bimolecular gas-phase insertion step SiH2 + IrCl(CO)3 → Ir(SiH2Cl)(CO)3; PW6B95-D3(BJ)//ωB97X-D3(BJ) (remark: the same calculation in ωB97M-V missed its lab check on transition metals' reaction enthalpies); Δ_rH(298 K) -291.1 kJ/mol